With RPBE, we obtain for Cl at the Σ5 (001) twist grain boundary in fcc Cu (solute concentration at the boundary of 1 atom/0.64 nm²) (remark: the same calculation in r2SCAN missed its lab check) an energy change on moving the solute from a substitutional site in bulk Cu to the most stable segregation site of -0.76 eV.